According to HSE06 on r²SCAN geometries, an O atom (bonded to 2 In and 1 Ga; 2.93 Å from the defect) at interstitial H (charge -1; as H on metal; nearest metals Zn at 1.7 Å, In at 1.9 Å, In at 3.4 Å, Zn at 3.5 Å and Ga at 3.5 Å) in amorphous InGaZnO4 with a low mass density of 4.75 g cm⁻³ (remark: such values missed their lab check; a learned potential made the glass; usually not the lowest form at this charge; includes a lasting rearrangement of the glass) has a nuclear quadrupole coupling constant C_Q of ¹⁷O of 5.62 MHz.